Computed values

CdZn4S5 [I-4m2] was studied in Stillinger-Weber (force field), where its polycrystalline shear modulus in the Voigt-Reuss-Hill approximation equals 26.20 GPa, its modulus of elasticity (Hill average) equals 70.43 GPa, its elastic tensor component C$_{11}$ equals 121.0 GPa, its elastic tensor component C$_{12}$ equals 49.10 GPa, its elastic tensor component C$_{13}$ equals 58.21 GPa and its elastic tensor component C$_{33}$ equals 104.3 GPa.